DFT results

AuCuSnBi intermetallic (Pmm2) was studied in PBEsol, where its density of states within about 0.4 eV of the Fermi energy equals 0.408 states/eV per atom.
Fe2Ni (I4/mmm) (under -2% of biaxial strain in the (001) plane) was studied in PBE, where its density of states within about 0.4 eV of the Fermi energy equals 0.880 states/eV per atom, its spin polarization P close to the Fermi level equals -13.29 % and its maximum local spin moment equals 2.470 Bohr magnetons.
Within PBEsol, a neutral vacancy on the Al sublattice (VAl) (site 3 of 3) in Al<sub>4</sub>CoCu<sub>2</sub>Ir (Cmm2) (32-atom cell) is found to have a density of states within about 0.4 eV of the Fermi energy of 0.266 states/eV per atom.
Zr substituting for Ti in γ-TiAl (P4/mmm) (12.5% Zr) was studied in r2SCAN, where its density of states within about 0.4 eV of the Fermi energy equals 0.782 states/eV per atom.
Within r2SCAN+rVV10, the titanium vanadium molybdenum oxide TiVMo$_2$O$_8$ (P$\bar{1}$) is found to have a density of states within about 0.4 eV of the Fermi energy of 0.367 states/eV per atom, a spin polarization P close to the Fermi level of 42.15 % and a maximum local spin moment of 1.196 Bohr magnetons.
Within WC, Sb-site As (4-fold site) in Ir3Ge7-type trimolybdenum heptaantimonide (As doping level: 7.14%) (remark: doubtful) is found to have a density of states within about 0.4 eV of the Fermi energy of 0.723 states/eV per atom.
Within optB88-vdW, a neutral vacancy on the Ge sublattice (site 2 of 3) in ordered Si$_{2.5}$Ge$_{1.5}$C (Cm) (cell size N$_{atoms}$ = 30) is found to have a density of states within about 0.4 eV of the Fermi energy of 0.163 states/eV per atom.
the zirconium titanium nitride ZrTi$_2$N$_3$ (P$\bar{3}$m1) was studied in LAK, where its density of states within about 0.4 eV of the Fermi energy equals 0.361 states/eV per atom.
Within PBE, the titanium niobium carbide Ti$_7$NbC$_4$ (R3m) is found to have a density of states within about 0.4 eV of the Fermi energy of 0.571 states/eV per atom.
Within r2SCAN+rVV10, Pb substituting for Ga in Nb6AlGa (Pm-3) (1 in 4) is found to have a density of states within about 0.4 eV of the Fermi energy of 1.151 states/eV per atom.
Ga4B2P5Sb (P3m1) was studied in PBE, where its density of states within about 0.4 eV of the Fermi energy equals 0.115 states/eV per atom.
L12 Ag$_3$In was studied in PBE+D3(BJ) (remark: doubtful), where its density of states within about 0.4 eV of the Fermi energy equals 0.338 states/eV per atom.
Within LAK, MoCrAl intermetallic (I4mm) is found to have a density of states within about 0.4 eV of the Fermi energy of 0.666 states/eV per atom.
Within r2SCAN+SOC, a neutral vacancy on the W sublattice in titanium tungsten boride TiW$_2$B$_6$ (R$\bar{3}$m) (cell size N$_{atoms}$ = 36) is found to have a density of states within about 0.4 eV of the Fermi energy of 0.331 states/eV per atom.
Within PBE+D3(BJ), S-site As (site 3 of 3) in Nb1 S3 Te1 W1 (P3m1) (As doping level: 16.7%) (remark: doubtful) is found to have a density of states within about 0.4 eV of the Fermi energy of 0.657 states/eV per atom.
Within r2SCAN+rVV10, Zr substituting for Ca in C15 CaAl2 (Fd-3m) (25% Zr) is found to have a density of states within about 0.4 eV of the Fermi energy of 0.421 states/eV per atom.
A neutral vacancy on the Au sublattice in PtAuIn$_4$ intermetallic (R$\bar{3}$m) (cell size N$_{atoms}$ = 24) was studied in PBE, where its density of states within about 0.4 eV of the Fermi energy equals 0.406 states/eV per atom.
the lanthanum bismuth gallium bromide La$_2$BiGaBr$_3$ (P4/mmm) was studied in PBE, where its density of states within about 0.4 eV of the Fermi energy equals 0.501 states/eV per atom.
N-site O (next to 2 Nb and 4 Ti) in C1 N3 Nb2 Ti2 (I4/mmm) (1-in-12 replacement) was studied in PBE, where its density of states within about 0.4 eV of the Fermi energy equals 0.423 states/eV per atom.
Within LDA, a neutral Si-on-V antisite in A15 V3Si (Pm-3n) (32-atom cell) is found to have a density of states within about 0.4 eV of the Fermi energy of 1.084 states/eV per atom.
Within r2SCAN+D3(BJ), Ca$_4$Li$_5$Al$_3$ intermetallic (P2/m) is found to have a density of states within about 0.4 eV of the Fermi energy of 0.520 states/eV per atom.
Within RPBE, a two-dimensional crystal of lithium tantalum sulfide LiTa$_2$S$_4$ is found to have a density of states within about 0.4 eV of the Fermi energy of 0.354 states/eV per atom.
Within PBEsol+D3(BJ), Sn2GeSi (P3m1) is found to have a density of states within about 0.4 eV of the Fermi energy of 0.148 states/eV per atom.
Within PBEsol, C1 Ge3 Si12 (Pm) is found to have a density of states within about 0.4 eV of the Fermi energy of 0.082 states/eV per atom and an alloy formation enthalpy from the R3m parent compounds GeSi$_3$ and CSi$_3$ of 47.59 meV/atom.
A neutral Ti vacancy in HfTiC2 (R-3m) (28-atom cell) was studied in PBEsol, where its density of states within about 0.4 eV of the Fermi energy equals 0.279 states/eV per atom.
Within WC, a neutral vacancy on the Se sublattice in ordered YTe$_{0.5}$Se$_{0.5}$ (R$\bar{3}$m) (cell size N$_{atoms}$ = 28) is found to have a density of states within about 0.4 eV of the Fermi energy of 0.522 states/eV per atom.
Within r2SCAN, a neutral vacancy on the B sublattice (9-fold site) in tantalum boride Ta$_3$B$_4$ (Immm) (cell size N$_{atoms}$ = 35) is found to have a density of states within about 0.4 eV of the Fermi energy of 0.235 states/eV per atom.
Within PBE+D3(BJ), P substituting for S (next to 3 W) in WVS4 (P-6m2) (6.25% P) is found to have a density of states within about 0.4 eV of the Fermi energy of 0.408 states/eV per atom, a spin polarization P close to the Fermi level of -19.27 %, a net magnetic moment of the simulation cell (spin only) of 3.026 Bohr magnetons and a maximum local spin moment of 0.726 Bohr magnetons.
Within PBE, marcasite FeTe2 (Pnnm) is found to have a density of states within about 0.4 eV of the Fermi energy of 0.317 states/eV per atom.
Within PBE+D3(BJ), a neutral W-on-Mo antisite (site 2 of 2) in tantalum tungsten molybdenum selenide TaWMo$_2$Se$_8$ (Pmm2) (cell size N$_{atoms}$ = 24) (remark: doubtful) is found to have a density of states within about 0.4 eV of the Fermi energy of 0.273 states/eV per atom.
PtCuAl$_3$ intermetallic (P3m1) was studied in revPBE, where its density of states within about 0.4 eV of the Fermi energy equals 0.214 states/eV per atom.
Within r2SCAN, the scandium indium zirconium nitride ScInZr$_2$N$_4$ (R3m) is found to have a density of states within about 0.4 eV of the Fermi energy of 0.162 states/eV per atom.